DFT results

rhombohedral BaTiO3 [R3m], +2.4% biaxial strain in the (0001) plane
functional: HSE06
calculated band gap E$_{g}$: 4.09 eV
lab value: unstrained BaTiO3 (P4mm): band gap = 3.25 eV